First-principles data

compound  space group  case  functional  electron affinity [eV]
Cs₂AsF₅(100) slab  I4mm, No. 107  thickness t = 9.9 Å  DFT (PBEsol)  1.7